Simulation summary

CHfNTa in P1, triclinic, neutral vacant Ta site (site 2 of 3), cell size N_atoms = 24 / DFT (PBEsol) / mean outward NN displacement Δr around the defect: 0.073 Å / maximum host-atom displacement: 0.121 Å